Computed values

Task: estimate the PET-MAD (a learned potential) result for S migration along the Si¹⁺–O–Si⁴⁺ path at the Si(110)/SiO$_{2}$ interface (model C, crossing 10, ∠Si–O–Si = 135°).
Answer: formation energy referenced to the atom in crystalline Si 1.55 eV

Q: What does r2SCAN (CP2K, on a learned potential's structure) give for Ca hopping along O-Si⁴⁺-O in amorphous SiO2, model A (around 110: Si-O-Si 150° and 144°) at +2.0% strain?
A: The formation energy referenced to the atom in crystalline Si is -0.71 eV and the energy barrier for the hop is 0 eV.

Q: What does DFT-HSE06 give for Si diffusion at the SiO$_{2}$/Si(111) interface via the O–Si⁴⁺–O path (model A, hop around site 12, ∠Si–O–Si = 133° and 130°)?
A: The formation energy referenced to the atom in crystalline Si is 4.84 eV, the energy after the jump minus energy before is -1.16 eV and the energy barrier for the hop is 0.0200 eV.

Task: estimate the DFT-HSE06 result for S hopping along Ge(for Si⁰)-Si²⁺-O at a Si(111)/SiO2 interface, model C (entry 45: Si-Si 2.42 Å, Si-O-Si 139°).
Answer: formation energy referenced to the atom in crystalline Si -2.66 eV, energy after the jump minus energy before 2.41 eV and energy barrier for the hop 3.67 eV

Q: What does DFT-HSE06 give for P migration along the Si³⁺-O-Si³⁺ bridge at the Si(110)/SiO$_{2}$ interface (model C, site 19, Si-O-Si bond angle 138°)?
A: The formation energy referenced to the atom in crystalline Si is 3.08 eV, the energy after the jump minus energy before is 0.09 eV and the energy barrier for the hop is 1.31 eV.

Task: estimate the HSE06 (CP2K, on a learned potential's structure, spin orbit: False) result for P hopping along Ge(for Si¹⁺)-O-Si⁴⁺ at a Si(111)/SiO2 interface, model A (across 35: Si-O-Si 151°).
Answer: formation energy referenced to the atom in crystalline Si 1.52 eV

Q: What does HSE06 (VASP, on a learned potential's structure, mesh: 2) give for Ge migration along the Si⁰–Si²⁺–O path at the Si(001)/SiO$_{2}$ interface (model A, entry 7, Si–Si distance 2.40 Å, Si–O–Si angle 136°)?
A: The formation energy referenced to the atom in crystalline Si is 3.19 eV.

Task: estimate the r2SCAN (CP2K, on a learned potential's structure) result for the Si(0)–Si(III)–O migration path of F in thick Si(001)–SiO$_{2}$ interface structure H (entry 22, with a Si–Si bond length of 2.42 Å and a Si–O–Si bond angle of 142°).
Answer: formation energy referenced to the atom in crystalline Si -1.62 eV

Task: estimate the DFT-HSE06 result for Be migration along the O–Si⁴⁺–O path in a-SiO$_{2}$ (model A, around site 40, Si–O–Si angles 128° and 128°).
Answer: formation energy referenced to the atom in crystalline Si 0.29 eV

Task: estimate the HSE06 (CP2K, on relaxed structures) result for Pt migration along Si²⁺–O–Si⁴⁺ at the Si(110)/SiO$_{2}$ interface under +2.0% strain (model D, across 30, ∠Si–O–Si = 163°).
Answer: formation energy referenced to the atom in crystalline Si 2.02 eV

Task: estimate the r2SCAN (CP2K, relaxed, arrangements: 3, mesh basis: TZV2P) result for C hopping along O-Si⁴⁺-O at a Si(001)/SiO2 interface, model B (around 32: Si-O-Si 157° and 152°) at +4.0% strain.
Answer: formation energy referenced to the atom in crystalline Si 3.53 eV

Q: What does r2SCAN (VASP, relaxed, arrangements: 3) give for O hopping along Si³⁺-O-Si³⁺ at a Si(111)/SiO2 interface, model E (across 12: Si-O-Si 128°)?
A: The formation energy referenced to the atom in crystalline Si is 4.20 eV.